{"formula": "NiAu", "sg": "P4/nmm", "xc": "r2SCAN", "magnetic moment [μB per atom]": 0.3}
{"formula": "tetragonal Nb-Ru-Fe compound NbRu2Fe", "sg": "P4/mmm", "case": "(1 1 0) facet, film 8.8 angstroms in thickness", "xc": "HSE06", "magnetic moment [μB per atom]": 1.1}